vdW-DF2 predicts that a Ca_Ba center (12-fold site) in tI32-BaGe3 (site fraction 1/8) (remark: doubtful: it includes the strain energy of another functional's geometry) has a ΔE_sub of -0.3 eV.